First-principles data

Within PBEsol ΔSCF on r2SCAN+rVV10 geometries, a Si atom (in SiH2; bonded to 2 H, and to 2 O of the surface) of the adsorbed product of the step O-H* + O-SiH2Cl* → (O)2SiH2* + HCl (earlier: SiH2Cl2 binds at O-H and loses Cl as HCl) on Si(100)-2×1 surface saturated with H–Si–Si–OH dimers, all oriented the same way within a row (adsorbed at an areal density of 0.85/nm²) (remark: its lab check passed, but had no case like this; the surface is metastable, as it has a lower form; the product may have lower forms) is found to have a binding energy E$_{b}$ of the silicon 2p3/2 level with respect to the vacuum level of the surface without adsorbates (calibrated to one measured line) of 106.25 eV and a Si 2p3/2 BE shift from the substrate signal of 2.54 eV.